Task: estimate the vdW-DF-C09 result for the (110) surface of Cs2PtF6 [Fm-3m] (9.5 Å film).
Answer: electron affinity χ 4.1 eV

Task: estimate the DFT-PBEsol result for a (010)-oriented surface of ScPb₂BiO₆ [P2₁/c] (film 5.8 angstroms in thickness).
Answer: electron affinity χ 3.9 eV

Task: estimate the HSE12s+SOC result for a (010)-oriented surface of Ba₃Cu₂O₅ [Immm] (film 4.0 angstroms in thickness) (remark: doubtful: this k-mesh is coarse for a metal).
Answer: electron affinity χ 3.0 eV

Q: What does DFT-PBEsol give for a neutral vacant bismuth site (Va(Bi)) in a sheet of CaBi₂S₄ (supercell size: 28 atoms) (remark: doubtful)?
A: The electron affinity χ is 5.4 eV.

Task: estimate the r2SCAN+D3(BJ)-ATM result for a (110)-oriented surface of VNbO₄ [C2/m] (film 11.0 angstroms in thickness).
Answer: electron affinity χ 4.2 eV

Task: estimate the HISS+SOC result for a (11-20) film of GaAl3P3As (about 10 Å thick (on the ordered crystal's own axes), with Sb for the outermost As).
Answer: electron affinity χ 3.7 eV

Task: estimate the DFT-r2SCAN result for a (112̄0)-oriented surface of In₂GeSTe₂ [P3m1] (film 4.1 angstroms in thickness).
Answer: electron affinity χ 4.2 eV

Q: What does r2SCAN+rVV10 give for a (010)-oriented surface of RbTlAu₂I₄ [I222] (film 4.3 angstroms in thickness)?
A: The electron affinity χ is 2.7 eV.

Q: What does HISS give for a (100)-oriented surface of KEuPdO₃ [C2/m] (film 12.6 angstroms in thickness)?
A: The electron affinity χ is 1.5 eV.

Q: What does vdW-DF3-opt1 give for a (010)-oriented surface of Cu₂ZnGeS₂Se₂ [Pmn2₁] (film 13.2 angstroms in thickness)?
A: The electron affinity χ is 4.5 eV.

Q: What does DFT-r2SCAN give for a (112̄0)-oriented surface of SrPbSe₂ [R3̄m] (film 4.4 angstroms in thickness)?
A: The electron affinity χ is 2.1 eV.

Task: estimate the HSE06+D3(BJ) result for a sheet of Zr2TiS4Se2 [Cm] (1 layer) (remark: doubtful).
Answer: electron affinity χ 5.2 eV